formula & symmetry & case & method & result \\
\hline
Au$_2$Hf & #139 & - & DFT-PBEsol & resistivity times mean free path, ρλ (in the basal plane) 19.50 10⁻¹⁶ Ω m²; resistivity times mean free path, ρλ (along c) 31.39 10⁻¹⁶ Ω m² \\
Nb$_2$B & #164 & in the Nb$_2$C lattice & DFT-PBEsol & resistivity times mean free path, ρλ (in the basal plane) 8.362 10⁻¹⁶ Ω m²; resistivity times mean free path, ρλ (along c) 14.54 10⁻¹⁶ Ω m² \\
AlCu$_2$Pt & #166 & - & DFT-PBE & resistivity times mean free path, ρλ (in the basal plane) 6.988 10⁻¹⁶ Ω m²; resistivity times mean free path, ρλ (along c) 19.03 10⁻¹⁶ Ω m² \\
L10 PtCo & - & ferromagnetic (110) sheets with alternating magnetization & DFT-PBE & resistivity times mean free path, ρλ (in the basal plane) 4.983 10⁻¹⁶ Ω m²; resistivity times mean free path, ρλ (along c) 5.452 10⁻¹⁶ Ω m²; energy relative to the ferromagnetic start 284.4 meV per Co atom \\